Na6Si2O7 (P2/c)
functional: optB88-vdW
remark: doubtful: it includes the strain energy of another functional's geometry
energy of formation: -2.35 eV per atom
experiment: Na6Si2O7 (phase not stated): formation enthalpy -3632 kJ/mol (298 K)

C$_6$H$_8$B$_2$Te$_4$ (P$\bar{1}$)
functional: r²SCAN+D3(BJ)
energy of formation: 0.10 eV per atom

SrPdBr6 (R-3m)
functional: DFT-HSE06
remark: doubtful: it relaxed to a cell whose proportions differ from the given one's by over 8%
energy of formation: -1.07 eV per atom

Sr$_2$Bi$_2$O$_2$S$_3$ (C2/m)
functional: DFT-PBEsol
energy of formation: -1.59 eV per atom

Ba$_3$SrO$_4$ (Cmmm)
functional: DFT (LDA)
energy of formation: -2.87 eV per atom

CsCuBr3 (I4/mmm)
functional: DFT-r2SCAN
energy of formation: -1.22 eV per atom

ZrSiSe$_4$ (I4$_1$/amd)
functional: DFT-r2SCAN
energy of formation: -0.89 eV per atom

IrCo$_4$Ni$_3$ (P3m1)
functional: DFT-HSE06
energy of formation: -0.11 eV per atom

W2Mo4AlGa (P1)
functional: SevenNet-0 (machine-learned potential)
energy of formation: -0.21 eV per atom

Pb$_3$SnCd$_2$Te$_6$ (P3m1)
functional: AM05
energy of formation: -0.33 eV per atom

Y3MnAl3Ga2 (P-62m)
functional: DFT-PBEsol
energy of formation: -0.56 eV per atom

La$_6$C$_2$SnSb (Fm$\bar{3}$m)
functional: DFT-r2SCAN
energy of formation: -0.69 eV per atom

HgPb$_4$S$_3$Se$_2$ (I4/mmm)
functional: DFT-PBEsol
energy of formation: -0.43 eV per atom

La8As2Sb2SeS3 (C2/m)
functional: DFT-HSE06
energy of formation: -1.99 eV per atom

CoNi$_3$GeSi$_3$ (R3)
functional: r²SCAN+rVV10
energy of formation: -0.33 eV per atom

CsIF$_2$ (P6$_3$/mmc)
functional: r²SCAN+D3(BJ)
remark: doubtful: it includes the strain energy of another functional's geometry
energy of formation: -2.09 eV per atom

SrRhF$_6$ (R$\bar{3}$m)
functional: DFT-PBEsol
energy of formation: -2.45 eV per atom

Ba$_2$SrInO (P4/mmm)
functional: MS-PBEl
energy of formation: -1.24 eV per atom

ZrVCu$_2$Sn$_4$ (P4mm)
functional: DFT-PBEsol
energy of formation: -0.14 eV per atom

Hf$_2$Ir (I4/mcm)
functional: PET-OMAD-S (machine-learned potential)
energy of formation: -0.67 eV per atom

CoPtCuAl$_3$ (Cmmm)
functional: DFT-PBEsol
energy of formation: -0.61 eV per atom

C$_6$H$_9$BF$_3$NO (P2$_1$/c)
functional: SevenNet-l3i5+D3(BJ) (machine-learned potential)
energy of formation: -0.79 eV per atom

CsMg$_2$Zn$_2$As$_3$ (Pmmm)
functional: SevenNet-l3i5 (machine-learned potential)
energy of formation: -0.49 eV per atom

2H-TaTe$_2$
functional: PET-MAD-S 1.6 (machine-learned potential)
remark: doubtful: it includes the strain energy of another functional's geometry
energy of formation: -0.41 eV per atom

Sc$_4$PdAg$_2$Ga (R$\bar{3}$m)
functional: r²SCAN-L
energy of formation: -0.48 eV per atom

LiNi$_2$IO$_6$ (R3)
functional: DFT-PBEsol
energy of formation: -0.90 eV per atom

cubic RbPbCl$_3$
functional: r²SCAN+SOC
energy of formation: -1.64 eV per atom

ZrNb$_3$CrN$_5$ (R3m)
functional: TM
remark: doubtful: it includes the strain energy of another functional's geometry
energy of formation: -1.14 eV per atom

Pb$_2$Zn$_2$STe$_3$ (R3m)
functional: DFT-HSE06
remark: doubtful: it includes the strain energy of another functional's geometry
energy of formation: -0.40 eV per atom

Ta$_5$MoSi$_4$ (P4/m)
functional: DFT-r2SCAN
energy of formation: -0.55 eV per atom

C$_{14}$H$_{12}$N$_2$S$_4$ (P$\bar{1}$)
functional: BEEF-vdW
remark: doubtful: it includes the strain energy of another functional's geometry
energy of formation: 0.01 eV per atom

Zr$_4$NbC$_4$ (I4/m)
functional: DFT-PBEsol
energy of formation: -0.81 eV per atom